According to ωB97X-D3(BJ), the transition state of the gas-phase oxygen transfer Ir(CH2CHCH2)(CO)2 + N2O → IrO(CH2CHCH2)(CO)2 + N2 (singlet path, step 1 of 2) has a r_N–O (bond cleaved in the reaction) of 1.64 angstrom, a N-O Mayer bond order (bond broken by the reaction) of 0.54, an Ir-O internuclear distance for the bond formed in going from reactants to products of 2.24 angstrom and a MBO of the Ir–O bond that forms in the reaction of 0.51.

At the ωB97X-D3(BJ) level, the reactant complex of the gas-phase oxygen transfer Rh(hfac)(CO) + N2O → RhO(hfac)(CO) + N2 (singlet; hfac: hexafluoroacetylacetonate) shows a r_N–O (bond cleaved in the reaction) of 1.18 angstrom, a N-O Mayer bond order (bond broken by the reaction) of 1.86, a Rh-O internuclear distance for the bond formed in going from reactants to products of 4.29 angstrom and a MBO of the Rh–O bond that forms in the reaction of 0.03.

At the ωB97X-D3(BJ) level, the activated complex of the gas-phase oxygen transfer Ru(CO)3 + N2O → RuO(CO)3 + N2 (singlet pathway) (remark: spin-contaminated) shows an interatomic distance R(N-O) of the cleaving bond of 1.58 angstrom, a Mayer bond index of the breaking N···O bond of 0.52, an incipient Ru–O bond distance of 2.06 angstrom and a MBO(Ru···O) for the bond being formed of 0.65.

At the ωB97X-D3(BJ) level, the gas-phase oxygen transfer MoCp(CO)(NO) + N2O → MoOCp(CO)(NO) + N2 shows a d(N–O) of the reacting bond in the second reactant of 1.18 angstrom, a Mayer bond index for the N-O bond that reacts in the second reactant of 1.74 and a reaction-site N charge in the second reactant from Hirshfeld population analysis of 0.22 e.

At the ωB97X-D3(BJ) level, the activated complex of the gas-phase oxygen transfer IrH(PF3)3 + N2O → IrH(O)(PF3)3 + N2 (S = 1 pathway, step 1 of 2) shows a r_N–O (bond cleaved in the reaction) of 1.22 angstrom, a N-O Mayer bond order (bond broken by the reaction) of 1.44, an Ir-O internuclear distance for the bond formed in going from reactants to products of 2.52 angstrom and a MBO of the Ir–O bond that forms in the reaction of 0.17.